Calculated properties

DD-PBE0 on HSE06 geometries run on monoclinic HfO2 in P21/c, #14, N replacing O neighboring N replacing O, +3 charge state, spin-1/2, at O sites with 3 and 3 Hf neighbors at average distances of 2.08 and 2.08 Å respectively, near-C1 symmetry finished: total hafnium spin population = 0.10 electrons, total nitrogen spin population = 0.79 electrons, total oxygen spin population = 0.11 electrons